First-principles data

Q: What does LAK on r²SCAN geometries give for an O atom (bonded to 2 Ga and 1 Zn at 1.85 to 1.94 Å) in amorphous Ga-Zn oxide (Ga:Zn = 2:1) (defect-free, quenched sample 7) (remark: such values missed their lab check; a learned potential made the glass)?
A: The electric quadrupole coupling constant C_Q of the O-17 nucleus is 4.89 MHz.

Q: What does HSE06 on r²SCAN geometries give for an O atom (of a hydroxyl; neighbours Ga at 1.94 Å (which has 6 O), In at 2.09 Å (4 O); H at 1.002 Å; 1.0 Å from the defect) at interstitial H (charge -1; as a hydroxyl; nearest metals Ga at 2.3 Å, In at 2.6 Å, In at 2.7 Å, Ga at 2.7 Å and Ga at 2.7 Å) in a-In-Ga-O (cation ratio In:Ga = 1:1) (remark: such values missed their lab check; a learned potential made the glass; metals trap two of the electrons, and in HSE06 such forms are almost never as stable as charge +1; includes a lasting rearrangement of the glass)?
A: The electric quadrupole coupling constant C_Q of the O-17 nucleus is 6.96 MHz and the EFG tensor asymmetry is 0.16.

Q: What does r²SCAN with semicore states give for an O atom (bonded to 2 Ga and 1 Zn at 1.85 to 1.96 Å) in a-Ga-Zn-O (cation ratio Ga:Zn = 1:1) (undefected host, quenched structure no. 4) (remark: such values missed their lab check; a learned potential made the glass)?
A: The electric quadrupole coupling constant C_Q of the O-17 nucleus is 5.81 MHz.

Task: estimate the LAK on r²SCAN geometries result for an O atom (bonded to 3 In and 1 Zn; 3.26 Å from the defect) at interstitial H (charge +1; as a hydroxyl; nearest metals Zn at 2.2 Å, In at 2.6 Å, In at 2.7 Å, In at 2.7 Å and In at 2.9 Å) in amorphous In-Zn oxide (In:Zn = 1:1) (remark: such values missed their lab check; a learned potential made the glass).
Answer: electric quadrupole coupling constant C_Q of the O-17 nucleus -1.82 MHz

Task: estimate the LAK on r²SCAN geometries result for an O atom (bonded to 2 In and 1 Ga; 3.95 Å from the defect) at interstitial H (charge -1; as a hydroxyl; nearest metals In at 2.7 Å, Zn at 2.7 Å, Zn at 2.7 Å, Ga at 2.9 Å and Zn at 3.0 Å) in amorphous 2:1:2 indium-gallium-zinc oxide (remark: such values missed their lab check; a learned potential made the glass; metals trap two of the electrons, and in HSE06 such forms are almost never as stable as charge +1; includes a lasting rearrangement of the glass).
Answer: electric quadrupole coupling constant C_Q of the O-17 nucleus 3.59 MHz

Task: estimate the HSE06 on r²SCAN geometries result for an O atom (bonded to 3 Ga; 2.89 Å from the defect) at an O vacancy holding one H (charge +1; as H on metal; the missing O was bonded to 3 Ga; nearest metals Ga at 1.9 Å, Ga at 2.2 Å, Ga at 2.2 Å, Ga at 3.2 Å and Ga at 3.4 Å) in amorphous Ga2O3 (a-Ga2O3) (remark: such values missed their lab check; a learned potential made the glass).
Answer: electric quadrupole coupling constant C_Q of the O-17 nucleus 5.82 MHz

Task: estimate the LAK on r²SCAN geometries result for an O atom (bonded to 3 Ga at 1.85 to 2.02 Å) in amorphous Ga-Zn oxide (Ga:Zn = 5:1) (defect-free, quenched sample 3) (remark: such values missed their lab check; a learned potential made the glass).
Answer: electric quadrupole coupling constant C_Q of the O-17 nucleus 4.63 MHz

Task: estimate the HSE06 on r²SCAN geometries result for an O atom (bonded to 2 In and 1 Ga; 3.54 Å from the defect) at an O vacancy (charge 0; the missing O was bonded to 3 In and 1 Ga; nearest metals In at 2.0 Å, In at 2.1 Å, In at 2.1 Å, Ga at 2.3 Å and Ga at 4.0 Å) in a-In-Ga-O (cation ratio In:Ga = 2:1) (remark: such values missed their lab check; a learned potential made the glass; it may ionize in a larger cell).
Answer: electric quadrupole coupling constant C_Q of the O-17 nucleus 5.22 MHz

Task: estimate the HSE06 on r²SCAN geometries result for an O atom (bonded to 2 In and 1 Ga; 3.40 Å from the defect) at two interstitial H from a split H2 (charge 0; as one H on metal and a hydroxyl; the metals nearest to either H are Zn at 1.6 Å, Zn at 1.9 Å, Ga at 2.3 Å, Zn at 2.5 Å and In at 2.7 Å) in amorphous 3:1:2 indium-gallium-zinc oxide (remark: such values missed their lab check; a learned potential made the glass; includes a lasting rearrangement of the glass).
Answer: electric quadrupole coupling constant C_Q of the O-17 nucleus 5.27 MHz

Q: What does HSE06 on r²SCAN geometries give for an O atom (bonded to 1 In and 2 Ga; 2.37 Å from the defect) at interstitial H (charge -1; as a hydroxyl; nearest metals Ga at 2.4 Å, Ga at 2.4 Å, Ga at 2.5 Å, In at 2.6 Å and Ga at 3.1 Å) in a-In-Ga-O (cation ratio In:Ga = 1:2) (remark: such values missed their lab check; a learned potential made the glass; metals trap two of the electrons, and in HSE06 such forms are almost never as stable as charge +1; includes a lasting rearrangement of the glass)?
A: The electric quadrupole coupling constant C_Q of the O-17 nucleus is 5.42 MHz.

Task: estimate the LAK on r²SCAN geometries result for an O atom (bonded to 1 In and 2 Ga; 2.68 Å from the defect) at interstitial H (charge -1; as a hydroxyl; nearest metals Ga at 2.4 Å, Ga at 2.5 Å, In at 2.5 Å, Ga at 3.3 Å and Ga at 3.5 Å) in amorphous 1:4:1 indium-gallium-zinc oxide (remark: such values missed their lab check; a learned potential made the glass; the structure isn't a minimum in HSE06; metals trap two of the electrons, and in HSE06 such forms are almost never as stable as charge +1; includes a lasting rearrangement of the glass).
Answer: electric quadrupole coupling constant C_Q of the O-17 nucleus 4.93 MHz

Task: estimate the HSE06 on r²SCAN geometries result for an O atom (bonded to 1 In and 2 Ga; 3.04 Å from the defect) at an O vacancy with one H 2.7 Å away (charge -1; as H on metal; the missing O was bonded to 1 Ga and 2 Zn; the metals nearest to the vacant site are Ga at 1.4 Å, Zn at 1.8 Å, Ga at 2.9 Å, Zn at 3.4 Å and Ga at 3.7 Å) in low-density amorphous InGaZnO4 (5.53 g/cm³) (remark: such values missed their lab check; a learned potential made the glass; metals trap two of the electrons, and in HSE06 such forms are almost never as stable as charge +1).
Answer: electric quadrupole coupling constant C_Q of the O-17 nucleus 5.18 MHz

Task: estimate the LAK on r²SCAN geometries result for an O atom (bonded to 4 In at 2.13 to 2.37 Å) in a-In-Zn-O (cation ratio In:Zn = 5:1) (undefected host, quenched structure no. 7) (remark: such values missed their lab check; a learned potential made the glass).
Answer: electric quadrupole coupling constant C_Q of the O-17 nucleus 1.82 MHz

Task: estimate the LAK on r²SCAN geometries result for an O atom (neighbours Ga at 2.04 Å (which has 5 O), Zn at 2.06 Å (4 O), In at 2.11 Å (4 O), In at 2.26 Å (6 O); 2.77 Å from the defect) at an O vacancy (charge +2; the missing O was bonded to 1 In, 1 Ga and 1 Zn; nearest metals In at 2.3 Å, Zn at 2.7 Å, Zn at 2.7 Å, Ga at 3.2 Å and Ga at 3.4 Å) in amorphous In-Ga-Zn oxide (In:Ga:Zn = 4:2:3) (remark: such values missed their lab check; a learned potential made the glass; includes a lasting rearrangement of the glass).
Answer: electric quadrupole coupling constant C_Q of the O-17 nucleus -3.34 MHz and EFG tensor asymmetry 0.19

Task: estimate the r²SCAN result for an O atom (bonded to 1 In and 2 Ga; 3.22 Å from the defect) at an O vacancy (charge +2; the missing O was bonded to 2 In and 2 Zn; nearest metals In at 1.8 Å, Zn at 2.0 Å, Zn at 2.3 Å, In at 3.0 Å and Ga at 3.3 Å) in amorphous 2:3:1 indium-gallium-zinc oxide (remark: such values missed their lab check; a learned potential made the glass).
Answer: electric quadrupole coupling constant C_Q of the O-17 nucleus 5.42 MHz and EFG tensor asymmetry 0.24

Q: What does HSE06 on r²SCAN geometries give for an O atom (bonded to 2 Ga and 2 Zn; 3.33 Å from the defect) at an O vacancy (charge 0; the missing O was bonded to 2 Ga and 2 Zn; nearest metals Zn at 1.5 Å, Ga at 1.5 Å, Zn at 2.3 Å, Ga at 2.3 Å and Ga at 3.5 Å) in amorphous 1:3:2 indium-gallium-zinc oxide (remark: such values missed their lab check; a learned potential made the glass)?
A: The electric quadrupole coupling constant C_Q of the O-17 nucleus is 2.39 MHz.